Task: estimate the HISS + one-dimensional multiphonon theory with HSE06 coupling result for a vacancy–vacancy defect pair (VO–VO) in ordered Hf₀.₅Zr₀.₅O₂ (Pc) (on the O site with 2 Hf + 2 Zr neighbours at a mean 2.19 Å and the O site with 2 Hf + 2 Zr neighbours at a mean 2.19 Å, net spin 0 μB at charge 0 and 1 μB at charge -1, metastable configuration at charge 0) (remark: one charge is never the lowest (negative U); from an extrapolated curve; such values missed their lab check badly, and real capture can be far faster).
Answer: direct multiphonon electron capture cross-section at 300 K, charge state 0 5.7e-15 cm²

Q: What does r²SCAN + one-dimensional multiphonon theory with HSE06 coupling give for S on C's site next to a vacancy of Si in 4H-SiC (P63mc) (on the hexagonal site of C and the quasi-cubic site of Si, net spin 1 μB at charge -1 and 0 μB at charge -2) (remark: the carrier changes its orbital on the way; such values missed their lab check badly, and real capture can be far faster)?
A: The direct multiphonon electron capture cross-section at 300 K, charge state -1 is 1.3e-18 cm².